First-principles data

Calculations on the adsorbed product of the step O-Hf(OMe)3* + H2S → O-Hf(OMe)2(SH)* + MeOH (earlier: Hf(OMe)4 monomer binds at O-H and loses OMe as MeOH) on α-cristobalite SiO2(101) with 4.9 single silanols per nm² (coverage 0.61 per nm²) with r2SCAN on r2SCAN+rVV10 geometries (remark: the product may have lower forms) yield a shift of the vacuum level by the adsorbate (relative to the adsorbate-free surface) of -0.28 eV.